First-principles data

compound; symmetry; case; functional; remark; surface energy σ [J/m2]
(10-10)-oriented rhombohedral CuPt3 surface; R-3m; 6.3 Å thick layer; DFT (r2SCAN); -; 1.93
(100)-oriented tetragonal MoPd3 surface; I4/mmm; 5.7 Å thick layer; DFT (r2SCAN); -; 2.24
(110)-oriented tetragonal CoNi5 surface; P4/mmm; 3.5 Å thick layer; DFT (r2SCAN); doubtful: it includes the strain energy of another functional's geometry; 2.49
(010)-oriented orthorhombic NbNiRh surface; Amm2; 3.6 Å thick layer; hybrid DFT (HSE06); doubtful: it includes the strain energy of another functional's geometry; 2.54
(001)-oriented monoclinic MnO4Ti surface; P2/c; 9.7 Å thick layer; r2SCAN+rVV10; not the ground state; 1.71
Ni3AgSn2Bi; Cm; (010) surface, 8.3 Å film; hybrid DFT (HSE06); doubtful: it includes the strain energy of another functional's geometry; 0.92
Mg5Pt2; C2/c; (001) surface, 3.7 Å film; DFT (PBEsol); -; 1.11
(10-10)-oriented trigonal Al2CuRu3 surface; P-3m1; 3.6 Å thick layer; HSE12s; doubtful: it includes the strain energy of another functional's geometry; 2.49
(0001)-oriented rhombohedral La2PPd6 surface; R-3m; 22.6 Å thick layer; optB88-vdW; doubtful: it includes the strain energy of another functional's geometry; 1.21
Na3Bi; P-3c1; (10-10) surface, 13.5 Å film; hybrid DFT (HSE06); -; 0.37
RuB; Immm; (010) surface, 9.8 Å film; DFT (r2SCAN); -; 3.22
(11-20)-oriented rhombohedral CMn2Zn surface; R-3m; 4.2 Å thick layer; DFT (PBEsol); -; 2.46
(010)-oriented orthorhombic CdHg4SSe4 surface; Imm2; 8.6 Å thick layer; PET-OMat-S (machine-learned potential); -; 0.14
(101)-oriented tetragonal AgGe2Hf surface; P4/nmm; 10.7 Å thick layer; HISS; doubtful: it includes the strain energy of another functional's geometry; 1.58
(10-10)-oriented trigonal Mn2O6Zn surface; P-31m; 12.4 Å thick layer; vdW-DF-cx; doubtful: it includes the strain energy of another functional's geometry; 0.62
(101)-oriented tetragonal MgPd3Sc2 surface; P4/mmm; 9.3 Å thick layer; MACE-MPA-0 (machine-learned potential); -; 1.37
(001)-oriented orthorhombic Hf5NbRu6 surface; Immm; 13.6 Å thick layer; hybrid DFT (HSE06); doubtful: it includes the strain energy of another functional's geometry; 2.34
(110)-oriented tetragonal Cu2NiZn3 surface; P4/mmm; 5.6 Å thick layer; MS1; doubtful: it includes the strain energy of another functional's geometry; 1.52
(001)-oriented monoclinic In3S2Se2 surface; C2/m; 6.6 Å thick layer; hybrid DFT (HSE06); doubtful: it includes the strain energy of another functional's geometry; 0.22
(001)-oriented arsenopyrite-type rhodium diantimonide surface; -; 12.0 Å thick layer; r2SCAN+SOC; doubtful: it includes the strain energy of another functional's geometry; 0.93
(010)-oriented monoclinic Be2MgTe3 surface; Cc; 12.6 Å thick layer; PET-OMat-S+D3(BJ) (machine-learned potential); -; 0.56
MgNi2In4; R-3m; (11-20) surface, 10.7 Å film; DFT (r2SCAN); -; 0.93
(11-20)-oriented rhombohedral BaCu2Ni surface; R3m; 4.2 Å thick layer; DFT (r2SCAN); -; 0.98
(001)-oriented orthorhombic Br3Rb2Tl surface; Immm; 7.2 Å thick layer; PET-OMat-S (machine-learned potential); -; 0.17
(11-20)-oriented rhombohedral CdMgSeTe surface; R3m; 6.6 Å thick layer; DFT (r2SCAN); -; 0.38
trigonal discandium carbide (Sc2C); P-3m1; (11-20)-oriented surface, 9.9 Å thick layer; hybrid DFT (HSE06); doubtful: it includes the strain energy of another functional's geometry; 1.68
(11-20)-oriented trigonal Be2MgP2 surface; P-3m1; 7.3 Å thick layer; LAK; doubtful: it includes the strain energy of another functional's geometry; 0.83
(100)-oriented tetragonal AlCo2Ni surface; I-4m2; 3.6 Å thick layer; DFT (r2SCAN); doubtful: it includes the strain energy of another functional's geometry; 2.26
(10-10)-oriented trigonal Al6OsReU4 surface; P-3m1; 9.0 Å thick layer; DFT (PBEsol); -; 1.53
(110)-oriented monoclinic Al2Au5Zn2 surface; C2/m; 8.2 Å thick layer; PET-OMAD-S (machine-learned potential); -; 1.01
(100)-oriented orthorhombic AsTaTe surface; Immm; 5.4 Å thick layer; hybrid DFT (HSE06); doubtful: it includes the strain energy of another functional's geometry; 1.07
(11-20)-oriented hexagonal OSrTeZn surface; P63mc; 8.3 Å thick layer; HISS; doubtful: it includes the strain energy of another functional's geometry; 0.46